At the rev-vdW-DF2 level, a single Pt_Ti substitution 4.2 Å below the (100) surface of TiN shows a Pt height above the topmost atoms of the clean surface of -4.42 Å, an off-site relaxation distance of platinum of 0.18 Å, a shortest Pt–N distance of 2.13 Å, a shortest Pt–Ti distance of 2.90 Å, an AIM atomic charge q_Pt of 0.41 e and a greatest distance moved by a host atom of 0.31 Å.